First-principles data

CrIr3 in Pmmn; DFT-r2SCAN; DOS at the Fermi level (SOC included): 0.88 per eV per atom; cohesive energy with SOC: 5.85 eV atom⁻¹
Ni2Pt9Ag in P4/mmm; DFT-r2SCAN; DOS at the Fermi level (SOC included): 1.20 per eV per atom
CaSb in P-62m; r2SCAN+rVV10; DOS at the Fermi level (SOC included): 0.18 per eV per atom
ZrAu6Zn in C2/m; DFT-r2SCAN; DOS at the Fermi level (SOC included): 0.35 per eV per atom
Ir4SiP in P4/mmm; DFT-r2SCAN; DOS at the Fermi level (SOC included): 0.61 per eV per atom; cohesive energy with SOC: 6.09 eV atom⁻¹
Pu2Sc2CBi2 in I4/mmm; DFT-r2SCAN; DOS at the Fermi level (SOC included): 0.93 per eV per atom
LaPt2GaAl in I-4m2; DFT-r2SCAN; DOS at the Fermi level (SOC included): 0.59 per eV per atom
IrIn3 in Pnma; DFT-r2SCAN; DOS at the Fermi level (SOC included): 0.36 per eV per atom